Computed values

borophosphosilicate glass (BPSG) with 3 B and 2 P atoms per 14 Si atoms (Si28B6P4O75 cell), reaction P-O + H2S → P-SH + H-O of one molecule with one P-O bond, at one 1.59 Å bond picked as typical, with the attacked P bonded to 4 O, and the leaving O to 1 P and 1 Si at an angle of 129° to the bond, with the molecule beside it, before it reacts
functional: r2SCAN+rVV10
remark: the glass is a bond-switching model
net atomic charge on the attacked P (Bader): 3.76 e
net Bader charge on the departing O: -1.60 e
q_Bader(S of the molecule): 0.09 e
Bader charge q(H) of the transferred atom: -0.03 e